First-principles data

crystal & case & method & remark & electronic contribution to the mean static polarizability [Å3] \\
\hline
gaseous MoO(OH)2 & name: dihydroxooxomolybdenum & ωB97M-V without VV10//ωB97X-D3(BJ) & not checked against measurements; a ground state's spin is unsure & 7.58 \\
gaseous PtBr & name: platinum monobromide & ωB97M-V without VV10//ωB97X-D3(BJ) & not checked against measurements & 9.77 \\
gaseous CrO2H(OiPr) & name: hydrido(isopropoxo)dioxochromium & ωB97M-V without VV10//ωB97X-D3(BJ) & not checked against measurements & 12.2 \\
gaseous AlH2 & name: aluminium dihydride & ωB97M-V without VV10//ωB97X-D3(BJ) & not checked against measurements & 6.38 \\
gaseous ZrCl(OMe)2 & name: chlorodimethoxozirconium & ωB97M-V without VV10//ωB97X-D3(BJ) & not checked against measurements & 14.9 \\
gaseous GaHCl & name: chlorohydridogallium & ωB97M-V without VV10//ωB97X-D3(BJ) & not checked against measurements & 7.33 \\
gaseous Ir(OH)3 & name: trihydroxoiridium & ωB97M-V without VV10//ωB97X-D3(BJ) & not checked against measurements & 7.93 \\
gaseous POCl2 & name: dichlorooxophosphorus & ωB97M-V without VV10//ωB97X-D3(BJ) & not checked against measurements & 8.47 \\
gaseous GaMe2(OSiH3) & name: dimethyl(siloxo)gallium & ωB97M-V without VV10//ωB97X-D3(BJ) & not checked against measurements & 12.4 \\
gaseous Si(NHtBu)2 & name: bis(tert-butylamido)silicon & ωB97M-V without VV10//ωB97X-D3(BJ) & not checked against measurements & 22.4 \\
gaseous TeH(CF3) & name: hydrido(trifluoromethyl)tellurium & ωB97M-V without VV10//ωB97X-D3(BJ) & not checked against measurements & 8.40 \\
gaseous P(NH2) & name: amidophosphorus & ωB97M-V without VV10//ωB97X-D3(BJ) & not checked against measurements; a ground state's spin is unsure & 5.71 \\
gaseous BH2(CF3) & name: (trifluoromethyl)borane & ωB97M-V without VV10//ωB97X-D3(BJ) & not checked against measurements & 4.60 \\
gaseous WF(OH) & name: fluoro(hydroxo)tungsten & ωB97M-V without VV10//ωB97X-D3(BJ) & not checked against measurements; a ground state's spin is unsure & 8.39 \\
gaseous GeFBr2 & name: dibromofluorogermyl radical & ωB97M-V without VV10//ωB97X-D3(BJ) & not checked against measurements & 11.5 \\
gaseous MoCpCl(CO)2 & name: dicarbonylchloro(cyclopentadienyl)molybdenum & ωB97M-V without VV10//ωB97X-D3(BJ) & not checked against measurements; a ground state's spin is unsure & 20.1 \\